Relaxed structures from a DFT study of the reaction O-H* + AlMe3 → O-AlMe2* + CH4 (first ligand exchange) on Si(111), with one OH on each top Si atom

They can include metastable forms, forms that only their symmetry keeps from distorting, and reference structures, such as a clean host or a free molecule. Many lattices were held, and may come from another functional. Learned potentials proposed many of the starting structures, and made any amorphous part.

A slab (1 Al, 3 C, 27 H, 9 O and 54 Si atoms), relaxed in r2SCAN+rVV10 with the first 27 atoms held:
94
Lattice="11.531 0 0 -5.7655 9.9861 0 0 0 27.5" pbc="T T F"
H 1.922 1.11 6
H 5.765 1.11 6
H 9.609 1.11 6
H 0 4.439 6
H 3.843 4.439 6
H 7.687 4.439 6
H -1.922 7.767 6
H 1.922 7.767 6
H 5.765 7.767 6
Si 1.922 1.11 7.495
Si 5.765 1.11 7.495
Si 9.609 1.11 7.495
Si 0 4.438 7.495
Si 3.844 4.438 7.495
Si 7.687 4.438 7.495
Si -1.922 7.767 7.495
Si 1.922 7.767 7.495
Si 5.766 7.767 7.495
Si 0 0 8.28
Si 3.844 0 8.28
Si 7.687 0 8.28
Si -1.922 3.329 8.28
Si 1.922 3.329 8.28
Si 5.766 3.329 8.28
Si -3.844 6.657 8.28
Si 0 6.657 8.28
Si 3.844 6.657 8.28
Si 0.012 0.005 10.623
Si 7.681 0.011 10.606
Si -1.921 3.332 10.631
Si 1.924 3.332 10.625
Si 5.78 3.345 10.642
Si -0.002 6.645 10.628
Si 3.848 6.636 10.626
Si 7.677 6.657 10.646
Si -1.931 9.98 10.617
Si 3.839 8.87 11.324
Si 0.003 2.223 11.41
Si 3.854 2.215 11.371
Si 7.697 2.216 11.428
Si -1.93 5.547 11.43
Si 1.923 5.545 11.43
Si -3.845 8.875 11.442
Si 0.001 8.875 11.36
Si 5.764 5.558 11.495
Si 3.807 8.849 13.637
Si 3.865 2.186 13.7
Si 0.001 8.862 13.686
Si 0.022 2.208 13.762
Si 7.706 2.189 13.789
Si -1.934 5.528 13.789
Si 1.921 5.522 13.791
Si -3.839 8.866 13.813
Si 5.753 5.533 13.899
Si 9.651 1.037 14.488
Si 1.955 1.113 14.544
Si 5.77 1.065 14.51
Si -1.882 7.754 14.527
Si 1.905 7.76 14.496
Si 5.707 7.815 14.524
Si -0.01 4.416 14.558
Si 3.817 4.353 14.571
Si 7.698 4.388 14.605
O 9.778 0.659 16.127
O 5.736 0.884 16.171
O 2.009 1.101 16.205
O 3.737 3.997 16.193
O 7.72 4.14 16.243
O -0.014 4.287 16.218
O -1.72 7.681 16.18
O 1.895 7.751 16.158
O 5.459 8.138 16.204
H 5.03 9.021 16.31
H 2.258 1.945 16.606
H -1.637 8.525 16.642
H 1.799 8.607 16.592
H 10.005 1.366 16.746
H 5.712 1.706 16.677
H -0.079 5.117 16.707
H 3.707 4.722 16.839
H 7.759 4.907 16.835
H -3.549 6.703 17.269
H 3.302 6.361 17.604
Al 5.61 7.512 18.068
C 7.392 6.66 18.193
H 4.416 5.219 18.448
C 4.095 6.265 18.359
H 0.304 0.058 18.459
H 7.319 5.619 18.538
H 4.362 9.686 18.769
H -3.509 7.17 18.932
C 5.383 9.297 18.879
H 3.601 6.497 19.311
H 5.579 9.268 19.958

A slab (1 Al, 3 C, 27 H, 9 O and 54 Si atoms), relaxed in r2SCAN+rVV10 with the first 27 atoms held:
94
Lattice="11.531 0 0 -5.7655 9.9861 0 0 0 27.5" pbc="T T F"
H 1.922 1.11 6
H 5.765 1.11 6
H 9.609 1.11 6
H 0 4.439 6
H 3.843 4.439 6
H 7.687 4.439 6
H -1.922 7.767 6
H 1.922 7.767 6
H 5.765 7.767 6
Si 1.922 1.11 7.495
Si 5.765 1.11 7.495
Si 9.609 1.11 7.495
Si 0 4.438 7.495
Si 3.844 4.438 7.495
Si 7.687 4.438 7.495
Si -1.922 7.767 7.495
Si 1.922 7.767 7.495
Si 5.766 7.767 7.495
Si 0 0 8.28
Si 3.844 0 8.28
Si 7.687 0 8.28
Si -1.922 3.329 8.28
Si 1.922 3.329 8.28
Si 5.766 3.329 8.28
Si -3.844 6.657 8.28
Si 0 6.657 8.28
Si 3.844 6.657 8.28
Si 0.001 0.003 10.634
Si -1.92 3.328 10.628
Si 1.92 3.328 10.628
Si 5.766 3.326 10.619
Si 0.001 6.655 10.622
Si 3.849 6.661 10.629
Si 7.682 6.662 10.629
Si -1.931 9.983 10.626
Si 1.933 9.983 10.626
Si 0.001 2.221 11.428
Si 3.846 2.217 11.4
Si 7.686 2.217 11.401
Si -1.925 5.55 11.399
Si 1.927 5.549 11.402
Si 5.766 5.538 11.407
Si -3.849 8.876 11.437
Si 0.001 8.879 11.38
Si 3.852 8.876 11.434
Si 3.847 2.193 13.747
Si 7.686 2.194 13.749
Si -1.921 5.526 13.747
Si 0.002 8.853 13.719
Si 0.002 2.197 13.789
Si 1.922 5.527 13.751
Si 5.766 5.519 13.755
Si 3.86 8.849 13.799
Si -3.854 8.851 13.802
Si 5.768 1.069 14.516
Si 9.599 1.087 14.55
Si 0 4.422 14.537
Si 3.838 4.403 14.526
Si 7.696 4.406 14.525
Si -1.905 7.741 14.517
Si 1.911 7.743 14.517
Si 1.936 1.088 14.554
Si 5.769 7.71 14.593
O 5.767 0.907 16.184
O 1.995 1.042 16.223
O 9.542 1.028 16.218
O 3.801 4.279 16.2
O 7.731 4.294 16.199
O -0.006 4.373 16.211
O -1.83 7.631 16.189
O 1.839 7.641 16.188
O 5.771 7.59 16.216
H 2.122 1.904 16.638
H 9.499 1.89 16.649
H -0.003 5.241 16.634
H -1.75 8.481 16.64
H 1.771 8.494 16.636
H 5.784 1.736 16.676
H 3.49 5.061 16.674
H 8.07 5.069 16.664
Al 5.767 7.043 17.83
H 5.454 9.549 17.773
H -3.199 6.878 18.063
H 3.2 6.868 18.055
C 4.067 6.589 18.661
C 7.466 6.578 18.661
H 7.518 5.494 18.822
C 5.532 9.793 18.836
H 0.24 0.787 18.898
H 4.014 5.511 18.864
H 4.536 9.824 19.275
H 6.156 9.085 19.388
H 3.955 7.079 19.635
H -3.95 7.027 19.654

A slab (1 Al, 3 C, 27 H, 9 O and 54 Si atoms), relaxed in r2SCAN+rVV10 with the first 27 atoms held:
94
Lattice="11.531 0 0 -5.7655 9.9861 0 0 0 27.5" pbc="T T F"
H 1.922 1.11 6
H 5.765 1.11 6
H 9.609 1.11 6
H 0 4.439 6
H 3.843 4.439 6
H 7.687 4.439 6
H -1.922 7.767 6
H 1.922 7.767 6
H 5.765 7.767 6
Si 1.922 1.11 7.495
Si 5.765 1.11 7.495
Si 9.609 1.11 7.495
Si 0 4.438 7.495
Si 3.844 4.438 7.495
Si 7.687 4.438 7.495
Si -1.922 7.767 7.495
Si 1.922 7.767 7.495
Si 5.766 7.767 7.495
Si 0 0 8.28
Si 3.844 0 8.28
Si 7.687 0 8.28
Si -1.922 3.329 8.28
Si 1.922 3.329 8.28
Si 5.766 3.329 8.28
Si -3.844 6.657 8.28
Si 0 6.657 8.28
Si 3.844 6.657 8.28
Si 0.013 0.004 10.622
Si 7.682 0.012 10.606
Si -1.921 3.333 10.631
Si 1.925 3.333 10.625
Si 5.78 3.346 10.643
Si -0.001 6.644 10.628
Si 3.848 6.635 10.627
Si 7.678 6.656 10.646
Si -1.931 9.98 10.617
Si 3.839 8.869 11.324
Si 0.004 2.223 11.407
Si 3.854 2.215 11.372
Si 7.698 2.216 11.428
Si -1.929 5.548 11.435
Si 1.923 5.545 11.435
Si -3.845 8.874 11.441
Si 0.001 8.875 11.357
Si 5.764 5.558 11.498
Si 3.808 8.847 13.637
Si 3.866 2.186 13.701
Si 0.002 8.862 13.682
Si 0.022 2.208 13.757
Si 7.707 2.189 13.789
Si -1.934 5.53 13.796
Si 1.921 5.523 13.798
Si -3.838 8.867 13.812
Si 5.753 5.534 13.904
Si 9.654 1.036 14.486
Si 1.954 1.114 14.543
Si 5.771 1.064 14.509
Si -1.88 7.758 14.529
Si 1.905 7.763 14.499
Si 5.709 7.817 14.527
Si -0.01 4.412 14.561
Si 3.817 4.353 14.575
Si 7.698 4.385 14.608
O 9.789 0.663 16.126
O 5.738 0.877 16.169
O 2.003 1.101 16.205
O 3.739 3.993 16.197
O 7.722 4.129 16.245
O -0.019 4.267 16.219
O -1.717 7.698 16.182
O 1.891 7.764 16.161
O 5.463 8.148 16.205
H 5.032 9.031 16.307
H 2.255 1.944 16.607
H -1.628 8.546 16.635
H 1.772 8.62 16.59
H 10.028 1.37 16.739
H 5.721 1.695 16.681
H -0.092 5.088 16.721
H 3.71 4.716 16.846
H 7.765 4.895 16.84
H -3.57 6.682 17.238
H 3.33 6.36 17.573
Al 5.618 7.527 18.07
C 7.394 6.659 18.178
C 4.102 6.275 18.35
H 0.333 0.066 18.474
H 4.431 5.232 18.452
H 7.311 5.623 18.535
H 4.382 9.712 18.762
H -3.479 7.167 18.895
C 5.398 9.312 18.884
H 3.58 6.508 19.287
H 5.58 9.276 19.965

A slab (1 Al, 3 C, 27 H, 9 O and 54 Si atoms), relaxed in r2SCAN+rVV10 with the first 27 atoms held:
94
Lattice="11.531 0 0 -5.7655 9.9861 0 0 0 27.5" pbc="T T F"
H 1.922 1.11 6
H 5.765 1.11 6
H 9.609 1.11 6
H 0 4.439 6
H 3.843 4.439 6
H 7.687 4.439 6
H -1.922 7.767 6
H 1.922 7.767 6
H 5.765 7.767 6
Si 1.922 1.11 7.495
Si 5.765 1.11 7.495
Si 9.609 1.11 7.495
Si 0 4.438 7.495
Si 3.844 4.438 7.495
Si 7.687 4.438 7.495
Si -1.922 7.767 7.495
Si 1.922 7.767 7.495
Si 5.766 7.767 7.495
Si 0 0 8.28
Si 3.844 0 8.28
Si 7.687 0 8.28
Si -1.922 3.329 8.28
Si 1.922 3.329 8.28
Si 5.766 3.329 8.28
Si -3.844 6.657 8.28
Si 0 6.657 8.28
Si 3.844 6.657 8.28
Si 3.851 0.017 10.608
Si 11.508 0.001 10.635
Si -1.919 3.332 10.624
Si 1.924 3.321 10.618
Si 5.753 3.351 10.644
Si 7.687 6.631 10.633
Si -0.01 6.653 10.621
Si 3.872 6.665 10.643
Si 1.928 9.968 10.621
Si 7.68 2.21 11.348
Si 1.935 5.551 11.342
Si -3.837 8.87 11.316
Si 0.001 2.225 11.415
Si 3.838 2.222 11.433
Si -1.919 5.539 11.446
Si -0.008 8.877 11.381
Si 5.776 5.558 11.523
Si 3.835 8.871 11.484
Si -3.796 8.86 13.623
Si 7.676 2.18 13.666
Si 1.944 5.562 13.657
Si -0.011 8.878 13.718
Si -0.009 2.221 13.772
Si 3.843 2.228 13.799
Si -1.909 5.52 13.817
Si 5.802 5.556 13.95
Si 3.818 8.872 13.881
Si 1.905 1.053 14.469
Si 5.775 1.094 14.521
Si 0.075 4.449 14.522
Si 1.846 7.726 14.549
Si -1.912 7.76 14.521
Si 9.581 1.14 14.56
Si 7.733 4.322 14.58
Si 3.804 4.46 14.566
Si 5.839 7.86 14.554
O 1.782 0.659 16.109
O 5.819 0.987 16.18
O 9.521 1.224 16.217
O 7.836 3.869 16.185
O 0.283 4.443 16.186
O 3.678 4.482 16.229
O 1.488 7.547 16.157
O -1.947 7.741 16.182
O 6.136 8.269 16.204
H -4.875 9.115 16.258
H 6.112 1.778 16.648
H 9.133 2.047 16.553
H 2.774 4.428 16.565
H 0.274 5.331 16.573
H -1.524 8.481 16.634
H 1.517 1.332 16.748
H 2.19 7.65 16.827
H 7.662 4.542 16.871
H 3.606 6.806 17.444
H 6.152 5.318 17.535
H 7.754 6.162 17.66
H 3.472 8.602 17.674
C 6.762 6.024 18.115
C 3.869 7.661 18.082
Al 5.839 7.77 18.064
H 0.383 0.268 18.721
H -3.8 9.455 18.689
C -4.856 9.318 18.952
H 6.906 5.592 19.11
H 3.406 7.496 19.059
H -4.892 9.212 20.043

A slab (1 Al, 3 C, 27 H, 9 O and 54 Si atoms), relaxed in r2SCAN+rVV10 with the first 27 atoms held:
94
Lattice="11.531 0 0 -5.7655 9.9861 0 0 0 27.5" pbc="T T F"
H 1.922 1.11 6
H 5.765 1.11 6
H 9.609 1.11 6
H 0 4.439 6
H 3.843 4.439 6
H 7.687 4.439 6
H -1.922 7.767 6
H 1.922 7.767 6
H 5.765 7.767 6
Si 1.922 1.11 7.495
Si 5.765 1.11 7.495
Si 9.609 1.11 7.495
Si 0 4.438 7.495
Si 3.844 4.438 7.495
Si 7.687 4.438 7.495
Si -1.922 7.767 7.495
Si 1.922 7.767 7.495
Si 5.766 7.767 7.495
Si 0 0 8.28
Si 3.844 0 8.28
Si 7.687 0 8.28
Si -1.922 3.329 8.28
Si 1.922 3.329 8.28
Si 5.766 3.329 8.28
Si -3.844 6.657 8.28
Si 0 6.657 8.28
Si 3.844 6.657 8.28
Si 3.839 0.004 10.62
Si 7.7 0.026 10.644
Si 1.934 3.329 10.626
Si 5.77 3.308 10.628
Si 9.59 3.33 10.64
Si 0.004 6.639 10.62
Si -3.829 6.659 10.625
Si 3.826 6.672 10.623
Si 5.762 9.972 10.619
Si 0 2.212 11.349
Si 5.758 5.544 11.322
Si 0.007 8.869 11.337
Si 3.849 2.213 11.435
Si -1.914 5.546 11.443
Si 1.924 5.542 11.43
Si -3.843 8.878 11.411
Si 3.845 8.882 11.448
Si 7.68 2.237 11.514
Si 5.725 5.535 13.633
Si 0.013 8.841 13.65
Si 0.007 2.191 13.669
Si 3.852 2.188 13.8
Si -1.9 5.543 13.817
Si 1.923 5.531 13.793
Si -3.83 8.865 13.763
Si 3.837 8.88 13.821
Si 7.668 2.234 13.935
Si 1.9 1.096 14.53
Si 0.016 4.357 14.531
Si 3.86 4.415 14.533
Si 7.634 4.539 14.542
Si 5.781 7.714 14.477
Si -1.884 7.782 14.535
Si 1.895 7.756 14.539
Si 5.746 0.996 14.567
Si 9.657 1.125 14.58
O 5.896 7.315 16.115
O 5.666 0.537 16.172
O 1.822 1.027 16.191
O 9.807 1.082 16.236
O 0.051 3.995 16.158
O 3.951 4.34 16.193
O 7.434 4.98 16.204
O 1.797 7.709 16.198
O -1.814 7.817 16.194
H 6.923 5.828 16.265
H 1.743 1.88 16.636
H 10.235 1.853 16.63
H 1.471 8.517 16.615
H -1.491 8.654 16.558
H 3.981 5.18 16.666
H 5.908 1.199 16.848
H -0.231 4.652 16.811
H 6.025 8.019 16.763
H 7.529 2.037 17.312
H 5.908 2.783 17.623
H -1.513 5.548 17.922
C 6.934 2.653 18
Al 7.685 4.479 18.082
H -1.305 3.803 18.294
C -1.921 4.689 18.477
H 5.522 5.89 18.565
H 6.973 6.873 18.805
C 6.558 5.863 18.924
H 6.882 2.121 18.956
H -1.79 4.937 19.537
H 6.5 5.69 20.006

A slab (1 Al, 3 C, 27 H, 9 O and 54 Si atoms), relaxed in r2SCAN+rVV10 with the first 27 atoms held:
94
Lattice="11.531 0 0 -5.7655 9.9861 0 0 0 27.5" pbc="T T F"
H 1.922 1.11 6
H 5.765 1.11 6
H 9.609 1.11 6
H 0 4.439 6
H 3.844 4.439 6
H 7.687 4.439 6
H -1.922 7.768 6
H 1.922 7.768 6
H 5.765 7.768 6
Si 1.922 1.11 7.495
Si 5.766 1.11 7.495
Si 9.609 1.11 7.495
Si 0 4.438 7.495
Si 3.844 4.438 7.495
Si 7.687 4.438 7.495
Si -1.922 7.767 7.495
Si 1.922 7.767 7.495
Si 5.766 7.767 7.495
Si 0 0 8.28
Si 3.844 0 8.28
Si 7.687 0 8.28
Si -1.922 3.329 8.28
Si 1.922 3.329 8.28
Si 5.766 3.329 8.28
Si -3.844 6.658 8.28
Si 0 6.658 8.28
Si 3.844 6.658 8.28
Si 0.005 0.005 10.62
Si 7.675 0.026 10.643
Si 1.91 3.329 10.627
Si 5.786 3.33 10.641
Si 9.607 3.308 10.628
Si 3.842 6.64 10.619
Si 0.022 6.673 10.623
Si 7.675 6.66 10.625
Si -1.917 9.973 10.62
Si -1.91 5.544 11.32
Si 3.839 8.869 11.335
Si -0.003 2.213 11.438
Si 3.846 2.213 11.352
Si 1.925 5.542 11.431
Si 5.761 5.546 11.441
Si -3.843 8.879 11.409
Si 0.001 8.884 11.448
Si 7.697 2.237 11.515
Si -1.875 5.535 13.63
Si 3.835 8.837 13.647
Si 3.838 2.189 13.672
Si -0.007 2.187 13.805
Si 1.928 5.528 13.795
Si 5.749 5.541 13.813
Si -3.855 8.863 13.762
Si 0.014 8.883 13.821
Si 7.712 2.233 13.935
Si 1.947 1.093 14.534
Si -0.01 4.417 14.534
Si 3.836 4.356 14.534
Si 7.747 4.539 14.54
Si -1.93 7.716 14.472
Si 1.954 7.754 14.541
Si 5.732 7.779 14.532
Si 9.633 0.99 14.569
Si 5.724 1.128 14.58
O -2.046 7.319 16.11
O 9.71 0.523 16.172
O 2.024 1.018 16.194
O 5.577 1.088 16.237
O 3.806 3.996 16.161
O -0.102 4.353 16.193
O 7.947 4.987 16.199
O 2.05 7.713 16.199
O 5.657 7.811 16.191
H -3.077 5.838 16.258
H 2.117 1.867 16.644
H 5.159 1.866 16.63
H 2.389 8.518 16.612
H 5.339 8.65 16.556
H -0.15 5.194 16.663
H 4.078 4.657 16.814
H -2.172 8.024 16.758
H 9.484 1.19 16.85
H 7.878 2.046 17.318
H 9.502 2.805 17.579
C 8.489 2.668 17.987
H 5.375 5.541 17.955
Al 7.718 4.485 18.076
H 5.182 3.79 18.297
C 5.796 4.676 18.491
H -1.66 5.926 18.542
H -3.125 6.891 18.774
H 8.571 2.142 18.943
C -2.696 5.888 18.9
H 5.67 4.903 19.557
H -2.637 5.725 19.983

A slab (1 Al, 2 C, 23 H, 9 O and 54 Si atoms), relaxed in r2SCAN+rVV10 with the first 27 atoms held:
89
Lattice="11.531 0 0 -5.7655 9.9861 0 0 0 27.5" pbc="T T F"
H 1.922 1.11 6
H 5.765 1.11 6
H 9.609 1.11 6
H 0 4.439 6
H 3.843 4.439 6
H 7.687 4.439 6
H -1.922 7.767 6
H 1.922 7.767 6
H 5.765 7.767 6
Si 1.922 1.11 7.495
Si 5.765 1.11 7.495
Si 9.609 1.11 7.495
Si 0 4.438 7.495
Si 3.844 4.438 7.495
Si 7.687 4.438 7.495
Si -1.922 7.767 7.495
Si 1.922 7.767 7.495
Si 5.766 7.767 7.495
Si 0 0 8.28
Si 3.844 0 8.28
Si 7.687 0 8.28
Si -1.922 3.329 8.28
Si 1.922 3.329 8.28
Si 5.766 3.329 8.28
Si -3.844 6.657 8.28
Si 0 6.657 8.28
Si 3.844 6.657 8.28
Si 3.857 0.013 10.643
Si -1.917 3.347 10.625
Si 1.93 3.318 10.618
Si 5.77 3.336 10.63
Si 3.845 6.645 10.612
Si -3.835 6.661 10.638
Si -0.038 6.658 10.644
Si -5.761 9.983 10.617
Si 1.919 9.964 10.617
Si 1.902 5.545 11.345
Si 0 2.219 11.379
Si 3.856 2.234 11.447
Si 7.702 2.201 11.352
Si 5.771 5.558 11.415
Si -3.834 8.888 11.409
Si 3.849 8.861 11.375
Si -1.945 5.541 11.508
Si 0.003 8.878 11.462
Si 0 2.207 13.714
Si 7.756 2.209 13.677
Si 1.867 5.542 13.663
Si 3.841 8.835 13.708
Si 3.85 2.269 13.824
Si 5.771 5.563 13.767
Si -3.837 8.901 13.758
Si -1.975 5.529 13.914
Si 0.013 8.878 13.85
Si 9.643 1.045 14.491
Si 1.916 1.13 14.545
Si 5.832 1.169 14.482
Si 0.003 4.399 14.536
Si 3.795 4.539 14.513
Si 1.941 7.713 14.536
Si 5.773 7.786 14.529
Si 7.597 4.346 14.614
Si -1.94 7.798 14.601
O 9.728 0.815 16.132
O 3.576 4.816 16.146
O 1.844 1.093 16.212
O 6.046 1.365 16.218
O 7.322 4.017 16.183
O 0.161 4.186 16.188
O 1.966 7.548 16.193
O 5.755 7.79 16.198
O -1.899 7.965 16.262
H 2.612 6.892 16.495
H 1.451 1.881 16.609
H 5.473 8.628 16.588
H 5.507 0.752 16.74
H 9.448 1.505 16.746
H 0.394 4.974 16.693
H -2.743 7.857 16.714
H 4.262 4.512 16.757
Al 6.753 2.84 17.344
H 4.169 2.956 17.958
H 9.185 2.537 18.269
H 8.294 1.009 18.442
C 5.127 3.298 18.367
C 8.195 2.1 18.462
H 5.026 4.367 18.598
H 5.215 2.81 19.345
H 7.976 2.363 19.504

A slab (1 Al, 2 C, 23 H, 9 O and 54 Si atoms), relaxed in r2SCAN+rVV10 with the first 27 atoms held:
89
Lattice="11.531 0 0 -5.7655 9.9861 0 0 0 27.5" pbc="T T F"
H 1.922 1.11 6
H 5.765 1.11 6
H 9.609 1.11 6
H 0 4.439 6
H 3.843 4.439 6
H 7.687 4.439 6
H -1.922 7.767 6
H 1.922 7.767 6
H 5.765 7.767 6
Si 1.922 1.11 7.495
Si 5.765 1.11 7.495
Si 9.609 1.11 7.495
Si 0 4.438 7.495
Si 3.844 4.438 7.495
Si 7.687 4.438 7.495
Si -1.922 7.767 7.495
Si 1.922 7.767 7.495
Si 5.766 7.767 7.495
Si 0 0 8.28
Si 3.844 0 8.28
Si 7.687 0 8.28
Si -1.922 3.329 8.28
Si 1.922 3.329 8.28
Si 5.766 3.329 8.28
Si -3.844 6.657 8.28
Si 0 6.657 8.28
Si 3.844 6.657 8.28
Si 3.86 0.011 10.613
Si 11.503 0.019 10.622
Si -1.921 3.344 10.641
Si 1.914 3.33 10.627
Si 5.771 3.327 10.613
Si -0.013 6.65 10.638
Si 3.85 6.662 10.634
Si 7.688 6.651 10.618
Si 1.942 9.953 10.639
Si -3.852 8.894 11.298
Si -0.005 2.23 11.443
Si 3.848 2.231 11.391
Si 7.689 2.196 11.363
Si 5.771 5.54 11.399
Si 1.923 5.551 11.402
Si -0.001 8.867 11.423
Si -1.936 5.562 11.477
Si 3.867 8.86 11.494
Si -3.883 8.928 13.599
Si 7.69 2.148 13.688
Si 3.856 2.226 13.734
Si 1.928 5.526 13.748
Si 5.782 5.522 13.742
Si -0.02 2.233 13.812
Si 0.007 8.845 13.79
Si -1.96 5.55 13.873
Si 3.91 8.825 13.892
Si 1.942 1.12 14.49
Si 5.756 1.083 14.515
Si 7.652 4.322 14.524
Si 3.862 4.432 14.53
Si -2.017 7.845 14.471
Si 9.592 1.088 14.569
Si 0.008 4.459 14.587
Si 1.935 7.718 14.568
Si 5.914 7.707 14.589
O 2.196 1.038 16.13
O 5.72 0.957 16.181
O 9.492 1.102 16.232
O 7.585 3.963 16.15
O 3.895 4.352 16.194
O 1.876 7.515 16.231
O 6.326 7.601 16.16
O -2.299 8.161 16.189
O 0.047 4.422 16.25
H -2.013 9.067 16.409
H 9.163 1.929 16.61
H 1.48 0.763 16.714
H 5.654 1.796 16.654
H 0.531 5.139 16.676
H 3.928 5.201 16.651
H 7.644 4.697 16.779
H 1.935 8.326 16.751
Al -3.872 7.736 17.299
H -2.468 5.513 17.668
C -3.233 6.1 18.192
H -4.989 9.868 18.306
C -4.108 9.251 18.53
H 7.528 5.414 18.568
H -3.251 9.927 18.624
H -2.724 6.464 19.095
H -4.289 8.855 19.537

A slab (1 Al, 2 C, 23 H, 9 O and 54 Si atoms), relaxed in r2SCAN+rVV10 with the first 27 atoms held:
89
Lattice="11.531 0 0 -5.7655 9.9861 0 0 0 27.5" pbc="T T F"
H 1.922 1.11 6
H 5.765 1.11 6
H 9.609 1.11 6
H 0 4.439 6
H 3.843 4.439 6
H 7.687 4.439 6
H -1.922 7.767 6
H 1.922 7.767 6
H 5.765 7.767 6
Si 1.922 1.11 7.495
Si 5.765 1.11 7.495
Si 9.609 1.11 7.495
Si 0 4.438 7.495
Si 3.844 4.438 7.495
Si 7.687 4.438 7.495
Si -1.922 7.767 7.495
Si 1.922 7.767 7.495
Si 5.766 7.767 7.495
Si 0 0 8.28
Si 3.844 0 8.28
Si 7.687 0 8.28
Si -1.922 3.329 8.28
Si 1.922 3.329 8.28
Si 5.766 3.329 8.28
Si -3.844 6.657 8.28
Si 0 6.657 8.28
Si 3.844 6.657 8.28
Si 0.015 0.004 10.616
Si 3.853 0.004 10.633
Si -1.914 3.342 10.627
Si 1.919 3.331 10.63
Si 5.773 3.335 10.627
Si 3.841 6.633 10.61
Si -3.839 6.658 10.637
Si -0.029 6.664 10.649
Si 1.912 9.969 10.614
Si 3.853 8.859 11.321
Si -0.002 2.217 11.414
Si 3.852 2.226 11.406
Si 7.703 2.203 11.363
Si 1.902 5.556 11.399
Si 5.768 5.554 11.42
Si -3.834 8.883 11.416
Si -1.94 5.542 11.486
Si -0.002 8.887 11.465
Si 3.864 8.821 13.631
Si 7.765 2.216 13.694
Si 1.885 5.547 13.744
Si 0.005 2.2 13.769
Si 3.855 2.242 13.759
Si 5.77 5.542 13.776
Si -3.828 8.885 13.771
Si -1.963 5.532 13.875
Si 0.02 8.901 13.854
Si 9.634 0.998 14.475
Si 1.944 1.116 14.547
Si 5.834 1.198 14.5
Si 3.816 4.464 14.516
Si 1.973 7.759 14.522
Si 5.769 7.771 14.512
Si -0.008 4.408 14.562
Si 7.625 4.364 14.62
Si -1.918 7.784 14.594
O 9.609 0.604 16.099
O 1.954 1.08 16.217
O 5.998 1.487 16.228
O 7.402 4.097 16.203
O 0.086 4.223 16.22
O 3.752 4.341 16.172
O 2.125 7.688 16.183
O 5.701 7.785 16.18
O -1.868 7.877 16.259
H 1.786 1.933 16.637
H 2.514 8.48 16.575
H 5.46 8.643 16.555
H 5.226 1.184 16.732
H 0.158 5.033 16.738
H 3.871 5.153 16.678
H -2.699 7.703 16.716
H 9.428 1.295 16.756
Al 6.871 2.905 17.371
H 9.412 2.504 18.006
H 4.388 2.95 18.236
C 8.422 2.177 18.359
H 8.445 1.092 18.521
C 5.369 3.302 18.57
H 5.263 4.386 18.713
H 8.342 2.612 19.364
H 5.551 2.879 19.566

A slab (1 Al, 2 C, 23 H, 9 O and 54 Si atoms), relaxed in r2SCAN+rVV10 with the first 27 atoms held:
89
Lattice="11.531 0 0 -5.7655 9.9861 0 0 0 27.5" pbc="T T F"
H 1.922 1.11 6
H 5.765 1.11 6
H 9.609 1.11 6
H 0 4.439 6
H 3.844 4.439 6
H 7.687 4.439 6
H -1.922 7.768 6
H 1.922 7.768 6
H 5.765 7.768 6
Si 1.922 1.11 7.495
Si 5.766 1.11 7.495
Si 9.609 1.11 7.495
Si 0 4.438 7.495
Si 3.844 4.438 7.495
Si 7.687 4.438 7.495
Si -1.922 7.767 7.495
Si 1.922 7.767 7.495
Si 5.766 7.767 7.495
Si 0 0 8.28
Si 3.844 0 8.28
Si 7.687 0 8.28
Si -1.922 3.329 8.28
Si 1.922 3.329 8.28
Si 5.766 3.329 8.28
Si -3.844 6.658 8.28
Si 0 6.658 8.28
Si 3.844 6.658 8.28
Si 3.859 0.008 10.614
Si 11.5 0.02 10.624
Si 1.914 3.331 10.625
Si 5.775 3.327 10.605
Si -1.909 3.35 10.642
Si 7.689 6.645 10.621
Si -0.02 6.659 10.645
Si 3.848 6.664 10.632
Si 1.939 9.948 10.64
Si 7.7 2.198 11.334
Si -3.857 8.889 11.292
Si 3.851 2.232 11.373
Si 5.766 5.537 11.394
Si 1.919 5.555 11.392
Si 0.003 2.228 11.455
Si -1.936 5.564 11.5
Si -0.005 8.875 11.45
Si 3.865 8.859 11.5
Si 7.716 2.148 13.646
Si -3.894 8.898 13.59
Si 3.874 2.224 13.708
Si 1.926 5.532 13.732
Si 5.777 5.515 13.736
Si -0.002 2.221 13.832
Si -0.002 8.862 13.83
Si -1.96 5.548 13.912
Si 3.906 8.82 13.902
Si 1.974 1.087 14.455
Si 5.793 1.121 14.514
Si 7.641 4.307 14.515
Si 3.85 4.422 14.511
Si -2.029 7.85 14.504
Si 9.596 1.085 14.573
Si 0.026 4.453 14.594
Si 1.928 7.715 14.577
Si 5.899 7.689 14.607
O 2.206 0.792 16.092
O 7.514 3.901 16.135
O 5.842 1.145 16.179
O 9.449 1.109 16.229
O 3.84 4.302 16.177
O 1.872 7.477 16.236
O 6.29 7.529 16.174
O -2.383 8.209 16.19
O 0.128 4.404 16.257
H -2.414 9.188 16.301
H 6.116 1.998 16.546
H 9.142 1.946 16.601
H 2.278 1.551 16.683
H 3.919 5.136 16.656
H 0.533 5.178 16.667
H 7.585 4.626 16.776
H 1.913 8.276 16.775
Al -3.903 7.662 17.315
H -2.415 5.453 17.521
C -3.157 6.013 18.104
H -4.869 9.848 18.287
H 7.663 5.297 18.539
C -4.126 9.113 18.608
H -3.194 9.655 18.811
H -2.596 6.393 18.969
H -4.458 8.714 19.574
